formula, functional, remark, result
amorphous Sn79Zn21 oxide, r²SCAN+rVV10, a learned potential made the glass, dens. 6.353 g/cc; Young's modulus E 121 GPa; mean number of nearest neighbours around a cation 5.56; average bond distance 2.054 Å; per-atom formation energy -1.71 eV atom⁻¹
a-Ge₉In₂₀Se₄₀Te₃₁, r²SCAN+rVV10, a learned potential made the glass, dens. 5.362 g/cc; Young's modulus E 24.3 GPa; average CN 3.03; average bond distance 2.668 Å; per-atom formation energy -0.274 eV atom⁻¹
amorphous Hf80Y20 oxide, r²SCAN+rVV10, a learned potential made the glass, dens. 8.595 g/cc; Young's modulus E 142 GPa; mean number of nearest neighbours around a cation 6.44; average bond distance 2.150 Å; per-atom formation energy -3.77 eV atom⁻¹
amorphous Ni50B37Ta13, r2SCAN meta-GGA, a learned potential made the glass, dens. 9.743 g/cc; average bond distance 2.370 Å; per-atom formation energy -0.232 eV atom⁻¹
amorphous Y₂O₃-doped HfO₂ (22 mol% Y₂O₃), r²SCAN+rVV10, a learned potential made the glass, dens. 7.975 g/cc; Young's modulus E 142 GPa; mean number of nearest neighbours around a cation 6.41; average bond distance 2.185 Å; per-atom formation energy -3.80 eV atom⁻¹
"a-In₂O₃-SiO₂-Al₂O₃-Ga₂O₃ (33.3 mol% SiO₂, 13.3 mol% Al₂O₃ and 8.3 mol% Ga₂O₃, balance In₂O₃)", r²SCAN+rVV10, a learned potential made the glass, dens. 5.237 g/cc; Young's modulus E 98.4 GPa; mean number of nearest neighbours around a cation 5.00; average bond distance 1.995 Å; per-atom formation energy -2.28 eV atom⁻¹
"a-ZnO-TiO₂-TeO₂ (38 mol% ZnO and 5 mol% TiO₂, balance TeO₂)", r²SCAN+rVV10, a learned potential made the glass, dens. 5.429 g/cc; Young's modulus E 53.2 GPa; mean number of nearest neighbours around a cation 4.19; average bond distance 1.962 Å; per-atom formation energy -1.38 eV atom⁻¹
"a-In₂O₃-Ga₂O₃-SnO₂-SiO₂ (24.8 mol% In₂O₃, 21.2 mol% Ga₂O₃ and 14.6 mol% SiO₂, balance SnO₂)", r²SCAN+rVV10, a learned potential made the glass, dens. 5.902 g/cc; Young's modulus E 113 GPa; mean number of nearest neighbours around a cation 5.28; average bond distance 2.022 Å; per-atom formation energy -1.96 eV atom⁻¹